Si5GeSn4 (C2), Pb substituting for Si (site 5 of 5), 1 in 15 by optB88-vdW (remark: doubtful: it includes the strain energy of another functional's geometry) -> substitution energy E_sub 0.4 eV
BeZnS2 (I-42d) by r²SCAN+D3(BJ) -> average electron effective mass 0.39 m0
Y2SSe2 (R3m) by r²SCAN+D3(BJ) (remark: doubtful) -> average electron effective mass 0.72 m0
Mg2Sc2Co (I4/mmm) by r2SCAN meta-GGA -> near-Fermi-level density of states (DOS, window half-width ≈ 0.4 eV) 0.408 states/eV per atom, degree of spin polarisation around EF 19.32 %, largest single-site spin moment (m_max) 1.451 Bohr magnetons
YCu4Ga6 (P-6m2) by DFT-LDA -> near-Fermi-level density of states (DOS, window half-width ≈ 0.4 eV) 0.328 states/eV per atom
Y4InSeS2 (I-4m2) by GGA-PBEsol -> near-Fermi-level density of states (DOS, window half-width ≈ 0.4 eV) 0.305 states/eV per atom, modulus of rigidity (Hill average) 45.16 GPa, aggregate Young's modulus Y (VRH) 114.0 GPa, highest zone-center phonon frequency of the computed cell 296.8 cm⁻¹, formation energy referenced to the I4/mmm phases of Y4InSe3 and Y4InS3 2.368 meV atom⁻¹, νH 0.262
SnGeSi4N8 (I-4), neutral Ge_{Si}, 28-atom cell by HSE06 hybrid DFT -> calculated largest energy gap near the Fermi level 4.138 eV, calculated highest occupied to lowest unoccupied eigenvalue gap 4.138 eV
Mg4ZnSn3 (P4/mmm), (110)-oriented surface, 11.3 Å film by PET-OMAD-S (machine-learned potential) -> surface formation energy 0.6 J/m^2
Rh4SiP (R-3m), Sb_{P}, 1 in 4 by r2SCAN meta-GGA -> cell length a 3.970 Å, lattice parameter c 19.34 Å, mean dopant–neighbour distance over the 8 closest atoms 2.542 Å, lattice volume change on a per-atom basis 3.625 %
HfZrTi2N4 (R-3m), neutral V_{N} (next to 3 Ti and 3 Zr), 32-atom cell by HSE06 hybrid DFT -> near-Fermi-level density of states (DOS, window half-width ≈ 0.4 eV) 0.323 states/eV per atom
RuRh3 (P63/mmc), (0001)-oriented surface, 8.6 Å film by HISS -> E_vac − EF 5.1 eV
Pd2AuAgSn4 (P-3m1) by SevenNet-l3i5 (machine-learned potential) -> incompressibility 75 GPa
Ta2NbVO10 (P-4m2) by PET-OMAD-S (machine-learned potential) -> isotropic aggregate VS 2.909 km s⁻¹, elastic-constant Debye temperature TD 405.6 K
Na3BaSr2AsSb2 (Amm2) by PET-MAD-S 1.6 (machine-learned potential) -> cell volume per atom 31 Å³/atom
Zr4NbN4 (I4/m), neutral Zr_{Nb}, 36-atom cell, from the pure elements by r²SCAN+rVV10 (remark: doubtful: it includes the strain energy of another functional's geometry) -> energy of formation -0.6 eV
Ti2Co3NiSi4 (C222) by PET-OMat-S (machine-learned potential) -> formation enthalpy -0.6 eV per atom
MgRuO4 (P21/c), (001)-oriented surface, 10.0 Å film by MS0 (remark: doubtful: it includes the strain energy of another functional's geometry) -> surface formation energy 1.1 J/m^2
LaPdAuSn2 (P4/nmm), neutral V_{Au}, 30-atom cell, from the pure elements by MACE-MPA-0 (machine-learned potential) -> energy of formation 0.9 eV
CrMn3S6 (R-3), neutral F interstitial, 30-atom cell, from the pure elements by HSE06 hybrid DFT (remark: doubtful: it includes the strain energy of another functional's geometry) -> energy of formation 0.6 eV
Mg2YSnN (P4/mmm), neutral V_{Y}, 30-atom cell by BEEF-vdW -> near-Fermi-level density of states (DOS, window half-width ≈ 0.4 eV) 0.309 states/eV per atom
MgInAlO4 (Cm), Cd_{Al} (4-fold site), 1 in 4 by PBEsol+D3(BJ) -> net spin magnetization integrated over the cell 0.935 Bohr magnetons, largest single-site spin moment (m_max) 0.123 Bohr magnetons
HfSnPtS6 (P312), free-standing 2D crystal, 4 layers by r²SCAN+rVV10 -> energy of cleavage 0.3 J/m^2
Mg2YCu2Ge2 (R-3m) by DFT-LDA -> near-Fermi-level density of states (DOS, window half-width ≈ 0.2 eV) 0.221 states/eV per atom
Cr2Rh5 (C2/c) by MACE-MPA-0 (machine-learned potential) -> lowest zone-center optical phonon frequency (negative if imaginary) 113.6 cm⁻¹
ScNi2Sb (P63/mmc), (10-10)-oriented surface, 10.9 Å film by GGA-PBEsol -> E_vac − EF 3.6 eV
ZrAuZn4 (P6/mmm), Ti substituting for Zr, 1 in 6 by r2SCAN meta-GGA -> near-Fermi-level density of states (DOS, window half-width ≈ 0.4 eV) 0.385 states/eV per atom
Y3ScO (R-3m), C_{O}, 1 in 7 by GGA-PBEsol -> near-Fermi-level density of states (DOS, window half-width ≈ 0.4 eV) 1.185 states/eV per atom
Pd6CuGa (P4/mmm) by r2SCAN meta-GGA -> near-Fermi-level density of states (DOS, window half-width ≈ 0.4 eV) 0.839 states/eV per atom
MgCrO3 (R-3), Ga_{Cr}, 1 in 8 by GGA-PBEsol -> substitution energy E_sub 0.6 eV
LiPd2 (Fd-3m), Au_{Li}, 1 in 8 by PET-OMat-S (machine-learned potential) -> substitution energy E_sub 0.9 eV
La4InCl5 (P-1), neutral Cl interstitial, 30-atom cell, from the pure elements by r2SCAN meta-GGA -> energy of formation -3.4 eV
Mg2PbMnO6 (R3) by PBEsol+DMFT -> largest screened d-shell local moment in the paramagnetic phase 2.974 Bohr magnetons, max. d-shell μ_inst 3.181 Bohr magnetons